compound & space group & functional & remark & result \\
\hline
Li$_4$Cs$_4$SeS$_3$ & Cm, monoclinic & HSE06 & - & crystal density 2.792 g/cm³; mean nearest-neighbor separation 2.644 angstrom; cell length a 10.55 angstrom; b 10.59 angstrom; lattice parameter c 8.256 angstrom; conventional unit-cell parameter β 108.6 ° \\
Cu$_2$V$_6$Ti$_3$Ta & R3m, rhombohedral & r2SCAN & - & crystal density 7.287 g/cm³; mean nearest-neighbor separation 2.583 angstrom; cell length a 4.860 angstrom; lattice parameter c 25.30 angstrom; mean interatomic distance between titanium and its 16 nearest neighbouring atoms 2.943 angstrom; mean interatomic distance between tantalum and its 16 nearest neighbouring atoms 2.940 angstrom \\
Mn$_4$Sc$_4$SiGe$_3$ & Pm, monoclinic & r2SCAN & not the ground state & crystal density 5.131 g/cm³; mean nearest-neighbor separation 2.642 angstrom; cell length a 6.792 angstrom; b 3.890 angstrom; lattice parameter c 7.906 angstrom; conventional unit-cell parameter β 90.14 ° \\
BiNa$_2$Rb$_4$As & C2/m, monoclinic & PBEsol & - & crystal density 3.599 g/cm³; mean nearest-neighbor separation 3.385 angstrom; cell length a 24.86 angstrom; b 5.593 angstrom; lattice parameter c 9.675 angstrom; conventional unit-cell parameter β 112.9 ° \\
Sn$_3$Ga$_3$Ag$_2$ & C222, orthorhombic & r2SCAN & - & crystal density 7.595 g/cm³; mean nearest-neighbor separation 3.041 angstrom; mean interatomic distance between gallium and its 12 nearest neighbouring atoms 3.107 angstrom \\
Bi$_4$Pt$_3$NiTi$_3$ & Cm, monoclinic & HSE06 & - & crystal density 11.29 g/cm³; mean nearest-neighbor separation 2.586 angstrom; cell length a 8.842 angstrom; b 8.834 angstrom; lattice parameter c 7.517 angstrom; conventional unit-cell parameter β 125.6 ° \\
TaAlSe$_2$S$_2$ & P$\bar{1}$, triclinic & r²SCAN+D3(BJ) & - & crystal density 5.471 g/cm³; mean nearest-neighbor separation 2.450 angstrom; cell length a 6.975 angstrom; b 7.081 angstrom; lattice parameter c 7.231 angstrom; mean interatomic distance between sulfur and its 3 nearest neighbouring atoms 2.439 angstrom \\
Ga$_2$Hg$_3$ZnV$_2$ & Fmmm, orthorhombic & r2SCAN & - & crystal density 11.28 g/cm³; mean nearest-neighbor separation 2.825 angstrom; cell length a 7.968 angstrom; b 8.014 angstrom; lattice parameter c 8.376 angstrom; mean interatomic distance between zinc and its 12 nearest neighbouring atoms 2.871 angstrom \\